Calculated properties

Task: estimate the r2SCAN+rVV10 result for MoMn₇As₆ (#12).
Answer: volume 16 Å³/atom